DFT results

We ran rSCAN on AuIn2Sb2 (#2) and found that its density of states within about 0.4 eV of the Fermi level is 0.357 states/eV per atom.
We ran LDA on the (0 0 1) surface of MoAl12 (#204) (7.5 Å slab) and found that its work function is 4.02 eV.
When Hf2Nb4B5 (#5) is calculated with GGA-PBE, the volume is 13.8 Å³ per atom.
When HfTiGeSi3 (C2) is calculated with rVV10, the density of states within about 0.4 eV of the Fermi level is 0.343 states/eV per atom.